Calculated properties

- amorphous SiO2 capped with amorphous HfO2, Hf atom (bonded to 6 O at 2.01 to 2.22 Å; 4.2 Å from the defect's centre; 1.5 Å into the amorphous HfO2 from the interface) at interstitial O (charge -2; 0.3 Å into the amorphous SiO2 from the interface) in a stack: PBEsol ΔSCF on HSE06 geometries (remark: atoms' shifts narrowly missed their lab check; one small model of the interface; includes a wider rearrangement of the stack; atoms move off their sites; the frozen core made Hf's shifts 21% too large in test molecules) Hf 4f chemical shift from the average binding energy in the bulk-like region of the amorphous HfO2 in the absence of the defect -0.45 eV, initial-state contribution to the Hf 4f core-level shift relative to the mean line position inside defect-free amorphous HfO2 -0.61 eV, final-state contribution to the Hf 4f core-level shift relative to the mean line inside defect-free amorphous HfO2 0.16 eV
- amorphous In3GaZn2O8 capped with amorphous HfO2, Hf atom (bonded to 7 O at 2.05 to 2.63 Å; 3.5 Å from the defect's centre; 2.4 Å into the amorphous HfO2 from the interface) at an O vacancy (charge +2; 0.4 Å into the amorphous HfO2 from the interface) in a stack: r²SCAN ΔSCF on HSE06 geometries (remark: atoms' shifts narrowly missed their lab check; one small model of the interface; includes a wider rearrangement of the stack; atoms move off their sites; the frozen core made Hf's shifts 21% too large in test molecules) Hf 4f chemical shift from the average binding energy in the bulk-like region of the amorphous HfO2 in the absence of the defect 0.70 eV
- amorphous Al2O3 capped with amorphous HfO2, Hf atom (bonded to 6 O at 2.00 to 2.23 Å; 2.7 Å from the defect's centre; 3.3 Å into the amorphous HfO2 from the interface) at an O vacancy (charge +2; 5.1 Å into the amorphous HfO2 from the interface) in a stack: r²SCAN ΔSCF on HSE06 geometries (remark: atoms' shifts narrowly missed their lab check; one small model of the interface; includes a wider rearrangement of the stack; the frozen core made Hf's shifts 21% too large in test molecules) Hf 4f chemical shift from the average binding energy in the bulk-like region of the amorphous HfO2 in the absence of the defect 0.55 eV
- orthorhombic Hf0.5Zr0.5O2(100) on amorphous SiO2, Hf atom (bonded to 1 H at 1.96 Å and 6 O at 1.97 to 2.80 Å; bonded to the added H; 1.3 Å into the orthorhombic Hf0.5Zr0.5O2 from the interface) at an O vacancy with added 2 H (charge 0; 0.3 Å into the amorphous SiO2 from the interface) in a stack: PBEsol ΔSCF on HSE06 geometries (remark: atoms' shifts narrowly missed their lab check; one small model of the interface; the alloy is an ordered stand-in; atoms move off their sites; the frozen core made Hf's shifts 21% too large in test molecules) hafnium 4f binding-energy shift relative to the mean line inside defect-free orthorhombic Hf0.5Zr0.5O2 -0.26 eV, initial-state part of the Hf 4f shift relative to the mean line inside the orthorhombic Hf0.5Zr0.5O2 without the defect -0.32 eV, final-state part of the Hf 4f CLS vs. the mean line in the interior of defect-free o-Hf0.5Zr0.5O2 0.06 eV